[r2SCAN meta-GGA] CaMgGeO4 olivine: ρ = 3.73 g/cc, energy above the convex hull of competing phases = 0 meV/atom, cohesion energy = 5.40 eV/atom
[r2SCAN meta-GGA] CaIr2Sn (Cmcm): ρ = 11.39 g/cc, cohesion energy = 5.23 eV/atom, total density of states (TDOS) at E_F = 0.567 per eV per atom